Calculated properties

NaBHfO4 (I-4, tetragonal) | r2SCAN | mean electron mass 0.58 electron masses
ordered CdS0.75Te0.25 (P-4m2, tetragonal) | HSE06 | mean electron mass 0.14 electron masses
Mg2Cd2Zn2Se5S (C2) | r2SCAN-L | mean electron mass 0.16 electron masses
SrGeV2O8 (C2/m, monoclinic) | mBEEF (remark: doubtful) | mean electron mass 3.00 electron masses
Ga2MgGeN4 (Pmm2, orthorhombic) | r2SCAN+D3(BJ) | mean electron mass 0.20 electron masses
Li2InGaTe4 (I-42m) | PBEsol (remark: doubtful) | mean electron mass 0.12 electron masses
CaS2 (Immm, orthorhombic) | r2SCAN+D3(BJ) | mean electron mass 0.32 electron masses
Mg2GeO4 (Imma, orthorhombic) | r2SCAN | mean electron mass 0.38 electron masses
ScInLi2Se3S (P1, triclinic) | r2SCAN+SOC | mean electron mass 0.80 electron masses
K2SBr6 (Fm-3m, cubic) | HLE17 | mean electron mass 0.53 electron masses
Al2AgLiSe4 (I-42m, tetragonal) | PBEsol | mean electron mass 0.19 electron masses
Ga4AlP5 (I-4) | HISS (remark: doubtful) | mean electron mass 0.36 electron masses